* NbWS2Te2, sheet, +1% biaxial strain in its plane: MS2 (remark: doubtful) E_vac − E_F 5.00 eV
* ordered Hf0.5Zr0.5O2 in Pc, #7, +1% biaxial strain in the (010) plane, other dimensions held: HSE06@PBE calculated bandgap energy 5.73 eV
* cubic Laves phase NaPt2: vdW-DF-cx wavenumber of the lowest-lying optical phonon at the Brillouin zone centre (negative if imaginary) 75.19 cm^-1
* CaCd2ZnO4 in Pm: DFT-PBE volumetric mass density 5.137 g cm⁻³, ⟨d_NN⟩ 2.112 Å, cell length a 5.670 Å, b-axis lattice constant 3.606 Å, lattice parameter c 6.234 Å, conventional-cell β 90.47 deg